Rb8In27Sb19 in R3m | r2SCAN with spin-orbit coupling | Rashba-like share of the spin pattern at the bottom of the conduction band (r2SCAN meta-GGA) 0.00 % | valley splitting at the valence band maximum (r2SCAN) 0.000 meV
Bi2TiO5 in Cmc21 | r2SCAN with spin-orbit coupling | Rashba-like share of the spin pattern at the bottom of the conduction band (r2SCAN meta-GGA) 15 % | single-axis share of the spin texture at the conduction band minimum in r²SCAN 85 % | overall single-axis fraction of the CBM spin texture (r2SCAN) 81 % | valley splitting at the valence band maximum (r2SCAN) 0.000 meV
CrKr2F10 in R-3m | r2SCAN with spin-orbit coupling | Rashba-like share of the spin pattern at the bottom of the conduction band (r2SCAN meta-GGA) 0.00 % | valley splitting at the valence band maximum (r2SCAN) 0.000 meV